Calculated properties

MgIrGa (space group No. 107), -1% biaxial strain in the (001) plane; DFT (PBEsol); density of states within about 0.2 eV of the Fermi level: 0.364 states/eV per atom; mean Fermi velocity: 3.346 10⁵ m/s; energy relative to the unstrained cell: 1.957 meV/atom; mean in-plane stress, positive in tension: -2.190 GPa
HfNi6Ga (space group P4/mmm); DFT (PBEsol); volume: 12 Å³/atom
VAl₂F₄ (space group No. 139); DFT (PBEsol); net moment: 0.3 μB/atom
ZrHfGa₆ (space group No. 123); MS2 (remark: doubtful); density of states within about 0.2 eV of the Fermi level: 0.469 states/eV per atom